Simulation summary

formula & symmetry & case & theory & remark & result \\
\hline
Cs4Ca2Cl4IBr3 & Amm2 & - & HSE & - & volume 39.5 Å3/atom \\
CaRh₂GaSi & I4mm & (100) facet, 4.1 Å thin film & r²SCAN+D3(BJ) & - & surface energy per unit area 1.92 J/m^2 \\
MgYSn2 & P4/mmm & Li substituting for Mg, 1 in 8 & optB86b-vdW & doubtful: it includes the strain energy of another functional's geometry & ΔE_sub -0.26 eV \\
ScTiNi4Al2 & P4/mmm & In substituting for Al (14-fold site), 1 in 8 & HSE & - & ΔE_sub 0.53 eV \\